crystal; case; functional; remark; NQCC C_Q for ¹⁷O [MHz]
a-InGaZnO4 cooled at a rate of 270 × 10¹² K/s; "O atom (bonded to 2 Ga and 1 Zn; 3.25 Å from the defect) at interstitial H (charge -1; as a hydroxyl; nearest metals Zn at 2.4 Å, Ga at 2.4 Å, Ga at 2.5 Å, In at 2.7 Å and Zn at 2.7 Å)"; LAK on r²SCAN geometries; "such values missed their lab check; a learned potential made the glass; the structure isn't a minimum in HSE06; it may ionize in a larger cell; metals trap two of the electrons, and in HSE06 such forms are almost never as stable as charge +1"; 4.87